DFT results

Within AMSET (on HSE06's bands), orthorhombic ordered Bi₂Se₁.₅S₁.₅ in Pmc2₁, orthorhombic is found to have a μ_e in the photodiode of 23.8 cm2/V·s and a hole drift mobility in the photodiode of 13.1 cm2/V·s. rhombohedral ordered Ga₀.₅Al₀.₅Sb in R3m, rhombohedral was studied in TASK, where its computed smallest vertical gap minus fundamental gap at the TASK level equals 0.00 eV. tetragonal Al₂Ir₂O₇ in I4̄m2, tetragonal was studied in DFT (r2SCAN), where its volumetric mass density equals 8.40 g/cc, its energy relative to competing phases equals 443 meV/atom, its E_coh per atom equals 5.33 eV atom⁻¹ and its N(E_F) equals 0.12 per eV per atom. Within anisotropic Eliashberg theory in r2SCAN, orthorhombic Zr₃Co₃In in Cmcm, orthorhombic is found to have an anisotropic Eliashberg T_c (r2SCAN) of 0.5 K. Within DFT (r2SCAN), the (001) face of tetragonal SrTi₂Nb₂O₆ in P4/mmm, tetragonal is found to have a workfunction of 2.28 eV. Within Eliashberg theory (on r2SCAN's linear response, with PBEsol's spin-orbit correction), monoclinic NiPtGe₂ in P2₁/m, monoclinic is found to have a r2SCAN electronic specific heat coefficient γ, including any spin-orbit correction of 4.68 mJ/(mol K²), a r2SCAN superconducting critical temperature from the anisotropic Eliashberg equations with any spin–orbit coupling (SOC) correction applied of 0.1 K, an EPC constant λ of 0.37, a superconducting T_c within the isotropic approximation to Eliashberg theory of 0.1 K, a clean-limit London penetration depth (r2SCAN, with any spin-orbit correction) of 51 nm and a ξ_clean of 4991 nm. Within DFT (r2SCAN), monoclinic ZrTe₂O₈ in C2/c, monoclinic is found to have an energy separation to the next conduction band at the CBM of 1.53 eV, a smallest energy separation to the next band among states near the valence band maximum of 0.00 eV, a lowest hole effective mass in any crystal direction of 1.26 mₑ, an effective hole mass m_h* along the direction of largest mass of 10.7 mₑ, an energy separation between the VBM and the opposite-spin valence band edge of 0.00 eV and an energy separation between the highest and second-highest valence bands at the VBM k-point of 0.11 eV. Within hybrid DFT (HSE06), trigonal NaSrLaBr₆ in P3, trigonal is found to have a net spin moment of 0.00 μB/atom.